compound & system & method & remark & lg of the uptake rate on surface-oxidised W relative to that on SiO$_{2}$, at 150 °C & lg of the uptake rate on surface-oxidised W relative to that on SiO$_{2}$, at 250 °C & lg of the uptake rate on surface-oxidised W relative to that on SiO$_{2}$, at 350 °C \\
\hline
amorphous WO3 with 4.1 OH per nm² (a model of tungsten's native oxide) versus amorphous SiO2 with 4.1 OH per nm² & initial uptake of bis(2,4-dimethylpentadienyl)ruthenium with no inhibitor, precursor at 10 Pa & transition-state theory on r2SCAN+rVV10 (no better than guessing on published processes) & this method missed its lab check on sticking probabilities; first steps on ideal surfaces, not a film's selectivity; one patch of a glass that a learned potential made; the slab has a lower form; this approach missed its lab check on selectivity; uptake on SiO2 is rough & 9.6 & 7.8 & 7.3 \\